Crystal & Space group & Case & Functional & Remark & Result \\
\hline
Cu3Al & Pmmn & free-standing 1.16 nm thick (010) film, with the a axis shorter than b, 9 atomic layers, both faces Al/Cu-terminated, 300 K, current along [001] & RPBE on rescaled r²SCAN geometries & not checked against measurements & ballistic conductance normalised to width 12.0 G₀/nm; conductance per unit cross-section in the ballistic limit 0.785 ×10¹⁵ S/m²; ballistic conductance per unit area relative to bulk 0.838; bulk-normalized conductivity (CRTA, same τ as bulk) 0.814 \\
3C-silicon carbide & - & Cu incorporated on the C sublattice (CuC), q = +2, 1 unpaired spin, defect density 1e20 cm⁻³, without phonon-carrier scattering & PBEsol (partly with r²SCAN force constants) + T-matrix and Boltzmann transport & the same calculation in r2SCAN missed its lab check on dopants that give free carriers; leaves out scattering by the defect's spin or reorientation; rough, as its electronic state depends on the k-points; sensitive to a small gap between the defect's levels & avg. phonon-defect scattering rate (ΔM only, f = 2 THz) 0.29 ns⁻¹; avg. phonon-defect scattering rate (ΔM only, f = 3 THz) 1.9 ns⁻¹; avg. phonon-defect scattering rate (ΔM only, f = 4 THz) 9.0 ns⁻¹; avg. phonon-defect scattering rate (ΔM only, f = 6 THz) 140 ns⁻¹; avg. phonon-defect scattering rate (ΔM only, f = 8 THz) 95 ns⁻¹; avg. phonon-defect scattering rate (ΔM only, f = 12 THz) 57 ns⁻¹ \\
bare Rh(111) & - & ordered monolayer of the alcohol C10H5F17O (R-OH → RO* + ½ H2, R = 1H,1H,2H,2H-perfluorodecyl) & r²SCAN+rVV10 on rev-vdW-DF2 geometries & this kind of calculation missed its lab check & packing density with the lowest energy per molecule among 2.3, 2.68 and 3.22 3.22 molecules/nm² \\
alpha-cristobalite SiO2 (101) surface carrying 4.9 × 10¹⁴ single silanols/cm² & - & band of the Si-O stretch of OH bonded to Si (mixed with the bend of OH bonded to Si; motion of the slab's own bonds; the lower in wavenumber of 2 such; one mode per cell) at the reacting site after the step O-HfCl3* + iPrOH → O-HfCl2(OiPr)* + HCl (earlier: HfCl4 binds at O-H and loses Cl as HCl), A_cell = 1.6 nm² & GGA-PBEsol & not checked against measurements; another conformer than in r2SCAN+rVV10; the product may have lower forms & infrared intensity I_⊥ (per cell, field perpendicular to the surface plane) 62 km/mol \\
hexagonal gallium nitride & - & pair made of Mn incorporated on the Ga sublattice and Sc incorporated on the Ga sublattice (MnGa–ScGa), charge +2, spin 1, about Cs symmetry, nucleus: N with 1 Mn at 1.80 Å and 3 Ga at 2.04 Å, 1.8 Å from the atom with the most spin, mean of 2 alike & DD-PBE0 on HSE06 geometries & - & ¹⁴N Fermi contact hyperfine constant -2.49 MHz; dipolar hyperfine coupling T of ¹⁴N (A∥ = A_iso + 2T) -2.02 MHz; ¹⁴N nuclear quadrupole coupling constant 1.12 MHz; net spin within the atom's Voronoi cell -0.042 electrons \\
SiMe2(NMe2)2 adsorbed on a free monolayer of WS2 & - & undissociated, 0.72 molecules/nm² & r²SCAN+rVV10 & not checked against measurements & E_slab+ads − E_slab − E_ads,free -0.53 eV \\
tetragonal magnesium fluoride & - & interstitial Au (Au_i) & HSE & a lower state may be missing; spin-orbit coupling matters here, and is left out; less sure for a partly filled d or f shell; the carriers may be the host's own; a charge may not be stable; the host's gap may be too narrow; the guest may have taken a host atom's site; this method missed its lab check & trap level E_t − E_v (3+/2+) 1.09 eV; trap depth E_c − E_t (3+/2+) 8.38 eV \\
interstitial C at the Σ3 (112)[1-10] symmetric tilt grain boundary in fluorite CoSi2 & - & 0.96 solute atoms/nm² & r²SCAN & not checked against measurements & segregation energy from the same sort of site in bulk CoSi2 (negative if bound) at the most stable site -0.71 eV \\
Mg,Mo-codoped polar orthorhombic ZrO2 (Pca2₁) with 6.25% Mg and 6.25% Mo on the cation sites & - & σ = 0, Zr28Mg2Mo2O64 SQS (one configuration), monodomain, direction 1 = longest axis, direction 3 = +P defined from the fluorite structure & GGA-PBEsol & not checked against measurements & elastic constant C44 74 GPa; elastic constant C55 71 GPa; elastic constant C66 104 GPa \\
Pd in place of one Ni atom 0.7 Å below the Si-terminated NiSi2(111) surface & - & - & rev-vdW-DF2 & this method missed its lab check on pure metals & Pd_Ni defect formation energy (μ_Pd from solid Pd, μ_Ni from ferromagnetic bulk Ni) 0.42 eV; solute segregation energy (zero at the corresponding site 3.8 Å deep, negative where this site is more stable) -0.23 eV \\
bare monoclinic HfO2(-111) & - & Zr atom (bonded to 3 N and 5 C, and to 2 O of the surface) of intact adsorbed ZrCp(NMe2)3, coverage 0.76 per nm² & r²SCAN ΔSCF on r²SCAN+rVV10 geometries & its lab check passed, but had no case like this; its calibration, in a metal, may not carry over; less sure for a transition metal in a compound & binding energy E_b of the zirconium 3d5/2 level with respect to the vacuum level of the surface without adsorbates (calibrated to one measured line) 186.22 eV \\
hydroxylated monoclinic ZrO2(-111) surface (4.5 bridging OH/nm²) & - & O atom (bonded to C and Si) of intact adsorbed Si(OEt)4, adsorbate coverage of 0.75 per nm² & PBEsol ΔSCF on r²SCAN+rVV10 geometries & not checked against measurements; a bond of the surface opens & O 1s binding energy shift vs. O bound to C and Si in gaseous Si(OEt)4 -0.78 eV \\